ordered Ga₀.₅Al₀.₅Sb in P4̄m2, Nb_Ga defect, chemically ordered alloy / r²SCAN+rVV10 / d_min(Nb–Sb), q = +1: 2.72 Å / displacement of Nb from the lattice site in charge state +1: 0.06 Å / d_min(Nb–Sb), q = 0: 2.75 Å / displacement of Nb from the lattice site in charge state 0: 0.04 Å